First-principles data

We ran PBEsol+SOC on RuAg$_4$ (R$\bar{3}$m) (constrained to the RuPt$_4$ lattice) and found that its electronic density of states near the Fermi level (within about 0.2 eV) is 0.676 states/eV per atom and its maximum magnitude of the site-projected orbital moment is 0.002 μB. We ran HISS on Cu$_2$InAlSe$_4$ (I$\bar{4}$) and found that its theoretical E$_{gap}$ is 2.08 eV. We ran DFT (PBEsol) on WRuIr$_2$ (I$\bar{4}$m2) (constrained to the WRuNi$_2$ lattice) and found that its electronic density of states near the Fermi level (within about 0.2 eV) is 0.618 states/eV per atom and its average Fermi velocity is 5.808 10⁵ m/s. We ran r2SCAN+SOC on Hf$_2$V$_2$CN$_2$ (Imm2) and found that its average volume per atom is 11.7 A^3/atom. We ran DFT (PBEsol) on ZrGe$_2$S$_2$Se$_4$ (C2) (constrained to the ZrHf$_2$S$_2$Se$_4$ lattice) and found that its electronic density of states near the Fermi level (within about 0.2 eV) is 0.320 states/eV per atom. When FeCo$_2$Ga (Fm$\bar{3}$m) is calculated with optB86b-vdW, the electronic density of states near the Fermi level (within about 0.2 eV) is 0.292 states/eV per atom, the average Fermi velocity is 5.804 10⁵ m/s, the spin polarisation of the electronic states near the Fermi level is 49.85 % and the highest spin moment of any atom is 2.726 μB. We ran DFT (PBEsol) on SrCaYAgSe4 (P2/m) (-0.8% biaxial strain in the (001) plane) (remark: doubtful) and found that its orientationally averaged electronic relative permittivity ε$_r$,∞ is 7.354 and its mean long-wavelength refractive index is 2.712. We ran DFT-LDA on KInC$_2$O$_6$ (R$\bar{3}$) (remark: doubtful) and found that its average electron effective mass is 0.96 m_e. When SrSc$_2$Te$_4$ (P2/m) is calculated with HSE06 hybrid DFT, the average electron effective mass is 0.41 m_e. We ran DFT-LDA on Ba$_2$IrZnN (P4/mmm) (remark: without LO-TO splitting) and found that its highest phonon wavenumber at q = 0 (without LO–TO splitting) is 878 cm⁻¹. When LaAg$_2$Al$_3$ (P6/mmm) is calculated with DFT (PBEsol), the K$_0$ is 92 GPa. When ZnGa$_2$Se$_2$Te$_2$ (P1) is calculated with PET-MAD-S 1.6+D3(BJ) (machine-learned potential), the average volume per atom is 26.8 A^3/atom. We ran DFT (PBEsol) on Cs$_3$F$_2$Br (P$\bar{3}$m1) (biaxial ε$_∥$ = -4.5%, (10$\bar{1}$0) plane) and found that its theoretical minimum vertical band gap is 4.382 eV. We ran HSE06 hybrid DFT on CaNi4O8 (R-3m) (-0.5% uniaxial strain along [0001]) and found that its highest spin moment of any atom is 1.732 μB, its strain-induced change in total energy is 0.125 meV/atom and its uniaxial stress (tension positive) is -0.664 GPa. When Sc$_3$Zr (I4/mmm) is calculated with BEEF-vdW, the electronic density of states near the Fermi level (within about 0.4 eV) is 1.551 states/eV per atom. When Mg$_3$CdHg$_2$S$_6$ (C2/m) is calculated with DFT (PBEsol), the average electron effective mass is 0.26 m_e. We ran AM05 on Nb$_2$Co$_3$Rh$_3$ (Fmmm) (remark: doubtful: it includes the strain energy of another functional's geometry) and found that its enthalpy of mixing ΔH$_{mix}$ from the Pm$\bar{3}$m end members NbRh$_3$ and NbCo$_3$ is 32.43 meV/atom. We ran DFT-LDA on ZrHfN$_2$ (R$\bar{3}$m) and found that its electronic density of states near the Fermi level (within about 0.2 eV) is 0.304 states/eV per atom and its average Fermi velocity is 8.879 10⁵ m/s. When Al$_{4}$GaInP$_{6}$ (P3m1, #156) is calculated with DFT (PBEsol), the wavenumber of the lowest-lying optical phonon at the Brillouin zone centre (negative if imaginary) is 43.82 cm⁻¹. When InAl$_3$N$_3$As (Pm) is calculated with PET-OMAD-S (machine-learned potential), the formation energy per atom is -0.70 eV per atom. We ran optB88-vdW on Ba$_3$CaTe$_4$ (Cmmm) (biaxial ε$_∥$ = +1%, (001) plane) and found that its average volume per atom is 41.4 A^3/atom. We ran MGGAC on Mg$_2$Pb$_3$S$_3$Se$_2$ (R$\bar{3}$m) (biaxial ε$_∥$ = +1%, (10$\bar{1}$0) plane) and found that its theoretical minimum vertical band gap is 1.613 eV. When Ge2S2SeTe (P3m1) is calculated with r2SCAN+rVV10, the average volume per atom is 22.4 A^3/atom. We ran r2SCAN+D3(BJ) on BiSAt (P2$_1$/m) (+4.5% [100] uniaxial strain, lateral dimensions fixed) and found that its wavenumber of the lowest-lying optical phonon at the Brillouin zone centre (negative if imaginary) is 36.29 cm⁻¹. We ran DFT (PBEsol) on CaPdTe (F$\bar{4}$3m) and found that its formation energy per atom is -1.07 eV per atom. We ran r2SCAN0 on cubic elpasolite Cs$_2$KInCl$_6$ and found that its theoretical minimum vertical band gap is 6.351 eV. When Mg$_4$STe$_3$ (Amm2) is calculated with HSE06 hybrid DFT, the theoretical E$_{gap}$ is 2.49 eV. When InSi2HS (P3m1) is calculated with rev-vdW-DF2, the wavenumber of the lowest-lying optical phonon at the Brillouin zone centre (negative if imaginary) is 68.37 cm⁻¹. We ran HISS on Sr$_2$CN$_2$F$_2$ (P$\bar{3}$m1) (uniaxial [1$\bar{1}$00] strain of +1%) (remark: without LO-TO splitting) and found that its highest phonon wavenumber at q = 0 (without LO–TO splitting) is 2201 cm⁻¹. When TiMo$_2$SiC$_4$ (P3m1) is calculated with TM, the formation energy per atom is 0.13 eV per atom. When γ-TaNO is calculated with r2SCAN+D3(BJ), the wavenumber of the lowest-lying optical phonon at the Brillouin zone centre (negative if imaginary) is 72.41 cm⁻¹, the orientationally averaged electronic relative permittivity ε$_r$,∞ is 6.709 and the mean long-wavelength refractive index is 2.590. We ran HSE06 hybrid DFT on Al$_3$InSe$_4$ (Pm$\bar{3}$m) and found that its wavenumber of the lowest-lying optical phonon at the Brillouin zone centre (negative if imaginary) is 58.63 cm⁻¹.